First-principles data

Sn2In6AgAu7 [Pmm2], Bi incorporated on the Sn sublattice (BiSn) (next to 2 Ag and 5 Au), 1/4 substitution / SevenNet-l3i5 (machine-learned potential) / substitution energy: 0.1 eV
La2LiO3H [Immm], (010) slab, thickness t = 3.7 Å / BLYP+D3 / ionisation energy: 4.3 eV
CoMn5 [Cmmm], (100) slab, thickness t = 5.2 Å / DFT-PBEsol (remark: doubtful) / near-Fermi-level density of states (DOS, window half-width ≈ 0.2 eV): 1.200 states/eV per atom / spin polarization near E_F: 2.88 % / maximum local spin moment: 2.914 μ_B
SnCe [P63/mmc], (10-10) slab, thickness t = 7.5 Å / DFT-PBEsol / work function φ: 4.4 eV